Calculated properties

InF3 bulk [R-3c], etch reaction InF3(s) + Hacnac(g) → InF2(acnac)(g) + HF(g) (acnac = 4-iminopent-2-en-2-olate) by ωB97M-V//r2SCAN+rVV10 (remark: only r2SCAN+rVV10 has a lab check's verdict) → overall reaction energy per removed atom 2.51 eV
HfF4 bulk [C2/c], etch reaction HfF4(s) + 3 Hacnac(g) → HfF(acnac)3(g) + 3 HF(g) (acnac = 4-iminopent-2-en-2-olate) by ωB97M-V//r2SCAN+rVV10 (remark: only r2SCAN+rVV10 has a lab check's verdict) → overall reaction energy per removed atom 2.82 eV
fluorinated monoclinic ZrO2(-111), with 18.0 F per nm², reaction Zr* + 4 F* + Hacac(g) → Zr vacancy + ZrF3(acac)(g) + HF(g) at a top Zr atom (originally bonded to 6 F; already out on the surface, 6.4 Å from its lattice site), in a rebuilt form of the surface, 1.33 nm² cell by ωB97M-V//r2SCAN+rVV10 (remark: r2SCAN+rVV10 missed its lab check on which materials etch; the surface has many rebuilt forms, and lower ones may exist; the surface is metastable, as it has a lower form) → overall reaction energy per removed atom 2.23 eV
LaCl3 bulk [P63/m], etch reaction LaCl3(s) + 3 HI(g) → LaI3(g) + 3 HCl(g) by ωB97M-V//r2SCAN+rVV10 (remark: only r2SCAN+rVV10 has a lab check's verdict) → overall reaction energy per removed atom 3.91 eV